We ran r2SCAN+D3(BJ) on a sheet of CdI2 (P-3m1) (1 layer) and found that its electron effective mass is 0.47 m0. We ran rVV10 on Bi₂OS₂ (C2/m, no. 12) and found that its electron effective mass is 0.25 m0. When In₃GaS₄ (Cm, no. 8) is calculated with r2SCAN+D3(BJ), the electron effective mass is 0.19 m0. When KNaAuAsO₄ (I4̄, no. 82) is calculated with PBEsol (remark: doubtful: the gap is so narrow that the bands may be inverted), the electron effective mass is 0.43 m0. We ran LDA on a two-dimensional crystal of Zr₄S₇Se (Cm, no. 8) (1L) and found that its electron effective mass is 0.41 m0. We ran rev-vdW-DF2 on BiSb₃Se₄Te₂ (Cm, no. 8) (remark: doubtful: the gap is so narrow that the bands may be inverted) and found that its electron effective mass is 0.11 m0. We ran r²SCAN on Mg₂NbN₃ (C2/c, no. 15) and found that its electron effective mass is 0.64 m0. We ran LDA on a two-dimensional crystal of NiCl₂ (P6₃mc, no. 186) (2 ML) (remark: doubtful) and found that its electron effective mass is 1.01 m0.